Simulation summary

Within DFT-r2SCAN, Y8C2BiPb3 (Amm2) is found to have a maximum distance from Bi to its first-shell neighbors of 3.419 angstrom.